Within DFT (r2SCAN), Nb6Co5Rh (C2/m) (remark: doubtful: the cell and its end members may not have kept one structure) is found to have an energy of mixing from NbRh and NbCo in the P2/m structure of 10.35 meV/atom.